PBE0-D3(BJ) on r2SCAN+rVV10 geometries gives the reaction Si-H + HF → Si-F + H2 of one molecule with one Si-H bond in silicon-rich hydrogenated amorphous silicon nitride (SiN:H) with 13% H (modelled as Si52N56H16) (at one 1.47 Å bond picked for a low transition state, with the attacked Si bonded to 1 H and 3 N, and the leaving H to 1 Si) (remark: barely checked against measurements; the glass is a bond-switching model; probably about 0.2 eV too low, to judge by coupled cluster on molecules; the highest of 2 saddles; the H passes by way of another atom) a reaction barrier measured from the free molecule and the empty glass of 1.06 eV and an Ea (from the molecule's lowest state next to the bond) of 0.10 eV.
DD-PBE0 on HSE06 geometries gives Si on Hf's site next to a vacancy of Hf in monoclinic HfO2 in P21/c (charge -3, spin 1/2, about C1 symmetry, nucleus: Hf with 7 O at 2.04 to 2.24 Å, 2.21 Å from the atom with the most spin) a spin density integrated over the atom's Voronoi cell of -0.009 electrons.
DFT-HSE06 gives a platinum-for-silicon substitution in β-Si3N4 (charge -1, spin 1/2, about C1 symmetry, nucleus: N with 2 Si at 1.66 Å and 1 Pt at 2.12 Å, 2.12 Å from the atom with the most spin) a smallest-magnitude principal value of the ¹⁴N hyperfine tensor of 37.3 MHz, a ¹⁴N HFC principal value Aii (second largest in magnitude) of 37.8 MHz, a largest-magnitude principal component of the nitrogen-14 hyperfine interaction of 68.7 MHz and a core polarisation term of the ¹⁴N isotropic HFCC of -9.70 MHz.
HSE06 (partly with r2SCAN force constants) + T-matrix and Boltzmann transport predicts that interstitial Li in β-Ga2O3 in C2/m (charge +1, no free-carrier scattering, 1e20 defects/cm³) (remark: the same calculation in r2SCAN missed its lab check on dopants that give free carriers; the defect's scattering is probably a little low; the longest shear waves are probably too slow) has a mean phonon-defect scattering rate τ⁻¹ at a frequency of 1 THz of 0.22 ns⁻¹.
ωB97M-V//r2SCAN+rVV10 predicts that the etch step (*Si)GeCl3 + Cl2(g) → *SiCl + GeCl4(g) (Cl2 breaking the last Ge-Si back bond; once the site has reacted with 2 Cl2) on Si0.5Ge0.5(100)-(2×1), with one Cl on each dimer atom (at a site where one Ge atom starts bonded to Cl at 2.17, Cl at 2.17, Cl at 2.17, Si at 2.52 Å, 1.22 nm² cell) (remark: not checked against measurements; includes the strain of a crowded layer; one random arrangement of the alloy) has a reaction energy from the separated reactants to the separated products of -3.49 eV.
HSE06 ΔSCF on r2SCAN geometries gives an O atom (neighbours Zn at 1.93 Å (which has 4 O), Zn at 1.98 Å (4 O), Zn at 2.05 Å (5 O), In at 2.09 Å (6 O)) in amorphous In-Zn oxide (In:Zn = 1:3) (defect-free, quenched sample 1) (remark: not checked against measurements; a learned potential made the glass) a ΔBE(O 1s) relative to the O mean in the defect-free film of 0.07 eV.
optB86b-vdW gives a 5-layer stack of WS2 in AbA BcB CaC AcA CaC stacking (stacking listed bottom to top, anions in uppercase) (remark: not checked against measurements) an interlayer distance between the facing atomic planes of layers 1 and 2 from the bottom of 3.066 Å, an interlayer distance between the facing atomic planes of layers 2 and 3 from the bottom of 3.065 Å, an interlayer distance between the facing atomic planes of layers 3 and 4 from the bottom of 3.073 Å and an interlayer distance between the facing atomic planes of layers 4 and 5 from the bottom of 3.075 Å.
DFT-r2SCAN predicts that H solute at the fcc Cu Σ7 (321)[-111] STGB (interstitial solute, 1.05×10¹⁴ atoms/cm²) has a shortest H–Cu interatomic distance of 1.68 Å, a net atomic charge of the H solute from Bader analysis of -0.28 e and an extra boundary-normal displacement of the grains compared with the clean boundary (positive = expansion) of 0.01 Å.
r2SCAN on r2SCAN+rVV10 geometries gives the reaction Si-C + H2S → Si-SH + H-C of one molecule with one Si-C bond in a-SiCN:H (39 at.% H, Si36N22C28H54) (for one representative 1.84 Å Si–C bond, attacked Si coordinated by 2 N and 2 C, leaving C by 2 H and 2 Si, at 106°, 113° and 114° to the breaking bond) (remark: not checked against measurements; the glass is a bond-switching model) a ΔE(free molecule + empty glass → pre-reaction complex) of 1.05 eV.
DFT-r2SCAN predicts that an O atom (bonded to 1 In and 2 Ga; 3.57 Å from the defect) at interstitial H (charge -1; as a hydroxyl; nearest metals Ga at 2.3 Å, Ga at 2.6 Å, Ga at 2.7 Å, In at 2.8 Å and Ga at 3.1 Å) in amorphous In-Ga-O with In:Ga = 1:2 (remark: not checked against measurements; a learned potential made the glass; metals trap two of the electrons, and in HSE06 such forms are almost never as stable as charge +1; includes a lasting rearrangement of the glass; without the cell's charged background, about 0.2 eV higher per unit of positive charge; with the core hole its sign may differ) has an initial-state ΔBE(O 1s) vs. the O mean in the defect-free film of -0.49 eV and an O 1s binding energy shift in the initial-state approximation, relative to the same atom without the defect of -0.38 eV.
HSE06 ΔSCF on r2SCAN+rVV10 geometries gives a Si atom (in F2Si; bonded to 2 F, and to 2 Si of the surface) of reacted SiF2 (inserted into a surface Si-Si bond) on Si(100)-(2×1), with one H on each dimer atom (coverage 0.85 per nm²) (remark: not checked against measurements; other products may be lower) a ΔBE(Si 2p3/2) vs. gas-phase SiF2 (reference Si bonded to 2 F) of -4.01 eV.
HSE06 ΔSCF gives an O atom (bonded to 2 Si at 1.64 Å with an angle of 134°; 2.7 Å from the defect's centre; 0.2 Å into the amorphous SiO2 from the interface) at a regular Si-Si bond with added H (charge +1; 1.2 Å into the Si from the interface) in a stack of SiO2/Si(001) structure after nitridation (remark: atoms' shifts narrowly missed their lab check; one small model of the interface) an EB(O 1s, with defect) − EB(O 1s, same atom without defect) of 0.79 eV.
r2SCAN + T-matrix and Boltzmann transport predicts that an oxygen-for-phosphorus substitution in zincblende AlP in #216 (off-centre O configuration, q = -1, n_def = 1 × 10^20 cm^-3, phonon–electron scattering omitted) (remark: this method missed its lab check on dopants that give free carriers; the defect's scattering is probably a little low) has a mean phonon-defect scattering rate at 1 THz (force-constant perturbation only) of 0.23 ns⁻¹, a mean phonon-defect scattering rate at 1.5 THz (force-constant perturbation only) of 1.4 ns⁻¹, a mean phonon-defect scattering rate at 2 THz (force-constant perturbation only) of 5.6 ns⁻¹, a mean phonon-defect scattering rate at 3 THz (force-constant perturbation only) of 67 ns⁻¹, a mean phonon-defect scattering rate at 4 THz (force-constant perturbation only) of 100 ns⁻¹ and a mean phonon-defect scattering rate at 6 THz (force-constant perturbation only) of 150 ns⁻¹.
r2SCAN+rVV10 gives one O2 molecule on freestanding N-doped porous graphene (pore of one missing six-atom ring, 6 substitutional N atoms at the rim) (dissociated and chemisorbed) (remark: one such state, which may not be the lowest) a distance between the center of mass and the sheet midplane of 0.00 Å, a lateral COM distance from the defect centre of 1.55 Å, a Bader charge of the molecule's atoms together of -0.88 e, a min. r(O_mol···N_sheet) of 1.26 Å, a O-O distance between the molecule's formerly bonded atoms of 2.397 Å and a largest sheet-atom displacement of 0.37 Å.
DFT-HSE06 predicts that a Ga atom (bonded to 6 O at 1.94 to 2.06 Å; 7.0 Å into the β-Ga2O3 from the interface) in a stack of SiO2 (amorphous) on Ga2O3(-201) (β phase) (remark: one small model of the interface) has an IAO atomic charge of gallium in the electronic ground state of 1.12 e.
DFT (LDA) predicts that polar orthorhombic (Pca21) ZrO2 with Zn on 3.12% of the cation sites and compensating vacancies on 1.56% of the O sites ((111) film at 0% biaxial strain, one quasi-random Zr31ZnO63 cell) (remark: not checked against measurements) has a mean static k value at fixed strain of 24.8, a clamped out-of-plane dielectric constant of the film (static) of 25.0, a mean high-frequency relative permittivity of 5.45, a static relative permittivity εr along the long axis a at constant strain of 21.1, a clamped static relative permittivity along b of 26.4 and an εc at fixed strain (static, polar axis) of 26.9.